r2SCAN predicts that TiNiSi-type MnCoGe has an E_f of -0.22 eV atom⁻¹.

r2SCAN predicts that Ca3Pt2Al (No. 227) has an E_f of -0.76 eV atom⁻¹.